GW (G₀W₀@PBE) run on ordered In₀.₂₅Al₀.₇₅N in P3m1 finished: theoretical band-gap energy = 2.59 eV
WC run on Ti₂Co₁₂P₇ (titanium cobalt phosphide) in P6̄ (remark: doubtful: it includes the strain energy of another functional's geometry) finished: E_f = -0.80 eV per atom
PET-OMat-S (machine-learned potential) run on PtPdIr₂Si₄ (platinum palladium iridium silicide) in Pm finished: incompressibility = 186 GPa
CHGNet 0.3.0 (machine-learned potential) run on AuAsSSe in Amm2, at 1 GPa finished: volume per atom = 20.5 Å3/atom
r2SCAN+rVV10 run on HfSSe in P3̄m1 (remark: doubtful: it includes the strain energy of another functional's geometry) finished: E_f = -1.71 eV per atom
MACE-MPA-0 (machine-learned potential) run on RuNiSi₄ (ruthenium nickel silicide) in R3̄m finished: volume per atom = 14.4 Å3/atom
LDA run on manganese diiodide in P4/mmm (remark: not the ground state; doubtful) finished: N(E) within ~0.2 eV of EF = 0.489 states/eV per atom, spin polarisation near the Fermi level = -61.23 %
PBE run on Sc3CoC4 in Immm finished: E_f = -0.52 eV per atom